gaseous Ge(SH)⁻, triplet, anion of: (sulfanyl)germanium; ωB97X-D3(BJ); Ge–S distance: 2.367 Å
bare Ru(0001) surface, reaction C6H15O3Si* + H2O → Si(nPr)(OMe)3 + OH* at a full inhibitor layer of trimethoxy(propyl)silane (bound by Si(nPr)(OMe)3 → SiC6H15O3* + ½ H2; 1.9 per nm²), at a gas pressure of 10 Pa, in a 1.57 nm² simulation cell; transition-state theory on optB88-vdW//r²SCAN+rVV10 (remark: r2SCAN+rVV10 missed its lab check on layers' densities and losses); Arrhenius activation energy at 250 °C, relative to the adsorbed state: 0.85 eV; log10 of the rate constant from the adsorbed state in s⁻¹ at 250 °C: 4.4; log10 kr (reverse reaction, kr in s⁻¹) at 250 °C: -0.2; kB T² d ln k_des/dT for the gaseous product at 250 °C: 1.17 eV; 250 °C desorption rate constant of the gaseous product, as log10(k/s⁻¹): 9.2; log10 of the reactive sticking coefficient at 250 °C: -10.6
Ir [Fm3̄m], (111) biaxial tension, equal in-plane strains, zero out-of-plane normal stress; r2SCAN (remark: past the first instability in r2SCAN); strain along the plane normal under 8% biaxial strain: -4.0 %; strain along the plane normal under 10% biaxial strain: -5.1 %; strain along the plane normal under 12% biaxial strain: -6.4 %; strain along the plane normal under 13% biaxial strain: -7.1 %; strain along the plane normal under 14% biaxial strain: -7.8 %; strain along the plane normal under 16% biaxial strain: -9.5 %
C2/m β-Ga₂O₃ with 4.17% Ta-for-Ga substitution (1.6×10²¹ dopants per cm³), dopants: neutral and periodic, site neighbors: 6 O, lattice: undoped r2SCAN, SOC: off; TASK on r²SCAN geometries (remark: not checked against measurements; dopant states pin the Fermi level, so the carrier count is an estimate); calculated majority-spin in-gap impurity band centroid above the valence band edge: 4.00 eV; calculated energy of the in-gap impurity band bottom in the majority-spin channel with respect to the valence band edge: 3.89 eV; calculated majority-spin in-gap impurity band maximum above the valence band edge: 4.05 eV; occupancy of the majority-spin in-gap impurity band: 100 %; Ta character of the majority-spin in-gap impurity band: 78 %; contribution of the atoms neighboring Ta to the majority-spin in-gap impurity band: 9 %
bixbyite In₂O₃ [Ia3̄], substitutional Li impurity at the In site, charge -1, spin 1/2, on the In site with 6 O at a mean 2.19 Å, about C1 symmetry, nucleus: O with 1 Li at 2.09 Å and 3 In at 2.15 to 2.18 Å, 2.92 Å from the atom with the most spin; HSE06 (remark: this charge is never the stable one); smallest-magnitude principal value of the ¹⁷O hyperfine tensor: 0.77 MHz; ¹⁷O HFC principal value Aii (second largest in magnitude): 1.16 MHz; largest-magnitude principal value of the ¹⁷O hyperfine tensor: -18.4 MHz; core-polarization contribution to the ¹⁷O isotropic hyperfine coupling constant: 5.28 MHz
boron-doped wurtzite Al₀.₆₇Sc₀.₃₃N (8.33% of cation sites), (0001)-oriented film at 0% biaxial strain, single Al₂₈Sc₁₆B₄N₄₈ special quasirandom structure, monodomain; PBEsol (remark: not checked against measurements); elastic stiffness C11: 286 GPa; elastic stiffness C12: 149 GPa; elastic stiffness C13: 122 GPa; elastic stiffness C33: 171 GPa; elastic stiffness C44: 93 GPa
amorphous In-Ga-Zn oxide (In:Ga:Zn = 1:3:6), O atom (bonded to 2 In and 1 Zn; to 1 In and 2 Zn without the defect; 1.62 Å from the defect) at interstitial H (charge -1; as a hydroxyl; nearest metals Zn at 2.4 Å, Zn at 2.7 Å, In at 2.7 Å, In at 2.7 Å and In at 2.8 Å); HSE06 on r²SCAN geometries (remark: such values missed their lab check; a learned potential made the glass; metals trap two of the electrons, and in HSE06 such forms are almost never as stable as charge +1; includes a lasting rearrangement of the glass; the sign means little, as η is near 1); C_Q(¹⁷O): -3.94 MHz
a-Si₃N₄ with an areal density of 4.3 per nm² for NH₂ and 4.3 per nm² for NH, reaction [C2F3O2]* + Ru(EtCp)2 → EtCp* + [C2F3O2]Ru(EtCp) (Ru(EtCp)2 = bis(ethylcyclopentadienyl)ruthenium) at a full inhibitor layer of CF3COOH (bound by CF3COOH + NH2* → C2O2F3* + NH3; 3.4 per nm²), less one molecule per cell,, lateral cell area: 1.16 nm²; rev-vdW-DF2//r²SCAN+rVV10 (remark: not checked against measurements; from a constrained structure, not a true saddle; its edge-sharing tetrahedra may be unusually reactive; one patch of a glass that a learned potential made; the slab has a lower form); ΔE‡ relative to the separated reactants: 4.21 eV; surface reaction barrier starting from the adsorbed state: 4.95 eV
4H-SiC [P63mc], P on Si's site, 4H polytype, quasi-cubic (k) Si site, charge +1, no free-carrier scattering, 1e20 defects/cm³, averaged over directions; HSE06 (partly with r²SCAN force constants) + T-matrix and Boltzmann transport (remark: the same calculation in r2SCAN missed its lab check on dopants that give free carriers; the defect's scattering is probably a little low); κph at T = 200 K: 948 W/(m·K); κph at T = 400 K: 289 W/(m·K); κph at T = 600 K: 168 W/(m·K)
interstitial H in amorphous In-Ga-Sn-Zn oxide (In:Ga:Sn:Zn = 2:1:1:2), charge -1, as a hydroxyl whose O is bonded to Sn at 2.21 Å, In at 2.31 Å, In at 2.41 Å, with the next O 2.2 Å from H; r2SCAN (remark: a learned potential made the glass; this method's wavenumbers just missed their lab check); harmonic O-H stretching frequency: 3504 cm⁻¹; bond length d(O-H): 0.979 Å; H Bader charge: 0.59 e
single GeSe sheet adopting the SnS crystal structure, in a form with the polar displacement turned along the zigzag axis, on the polar form's lattice; r2SCAN (remark: not checked against measurements; the gap closes away from the polar form, so it's sensitive to the k-mesh); energy relative to the polar phase: 710.75 meV per 4-atom cell
Si replacing Hf in the TaN(001)/m-HfO₂(001)/TaN(001) MIM stack, distance to the outermost electrode plane 2.5 Å, interface 1, neighbours: 1 N, 6 O, sheet density 7.5×10¹³ cm⁻²; LAK (remark: one site in one model; includes a wider rearrangement of the stack; not checked against measurements); E^f (electrode Fermi level, μ_Si from Si, μ_Hf from hcp Hf): 3.68 eV
Ti-doped polar orthorhombic ZrO₂ (Pca2₁) with Ti on 6.25% of cation sites, Zr₃₀Ti₂O₆₄ SQS (one configuration), (111) film strained biaxially by -1%, collective polarization reversal, anions crossing the cation planes, Pbcm-mediated; PBEsol (remark: not checked against measurements); activation barrier for ferroelectric switching: 114.8 meV per formula unit; total energy change on polarization reversal with the dopant configuration frozen: -1.7 meV per formula unit; Ps along c (ΔP/2): 66.0 μC/cm²
amorphous In-Zn-O with In:Zn = 1:3, Zn atom (neighbours O at 2.00, 2.01 and 2.02 Å; H at 1.67 Å; nearest metal Zn at 2.80 Å; 1.67 Å from the defect) at interstitial H (charge -1; as H on metal; nearest metals Zn at 1.7 Å, Zn at 1.7 Å, Zn at 2.5 Å, Zn at 2.7 Å and Zn at 2.8 Å); LAK on r²SCAN geometries (remark: such values missed their lab check; a learned potential made the glass; usually not the lowest form at this charge); QCC C_Q for Zn-67: -16.2 MHz; asymmetry parameter of the nuclear quadrupole interaction: 0.48
Zn(C₆H₄N₃)(H₂O)₅⁺ (aq), octahedral, singlet, ligand bound by 1 ring N; ligand, in any protonation state: benzotriazole; B3LYP-D4/C-PCM with 12 explicit outer waters; average Zn–N(ring) bond length: 2.156 Å; mean zinc–oxygen distance for inner-sphere water ligands: 2.157 Å; no. of H-bonds donated to outer H₂O: 10; number of H-bonds accepted from outer-shell waters: 7
loss of one I atom from adsorbed CH₃I to the Rh(111) surface, leaving CH₃* and I*; RPBE//rev-vdW-DF2 (remark: not checked against measurements); ΔE_rxn (species adsorbed separately): -1.06 eV